We ran r2SCAN meta-GGA on an O atom (bonded to 1 In, 1 Ga and 1 Zn; 3.17 Å from the defect) at an O vacancy holding two H (charge 0; as two H on metals; the missing O was bonded to 2 In and 2 Zn; nearest metals In at 1.9 Å, In at 2.2 Å, Zn at 2.3 Å, Zn at 2.3 Å and Ga at 3.4 Å) in InGaZnO4 (amorphous, low density, 5.24 g/cm³) (remark: such values missed their lab check; a learned potential made the glass; the sign means little, as η is near 1) and found that its ¹⁷O quadrupolar coupling constant C_Q is 2.82 MHz and its quadrupolar asymmetry is 0.94.
When Zr(NEt2)4 adsorbed on α-cristobalite SiO2(101) with 4.9 single silanols per nm² (not dissociated, surface concentration 0.61E14 cm-2) is calculated with r2SCAN+rVV10 (remark: at best metastable, as a reacted form is lower in r2SCAN+rVV10), the q_ads (Bader, net) is 0.14 e and the adsorbate-induced shift of the vacuum level is -0.81 eV.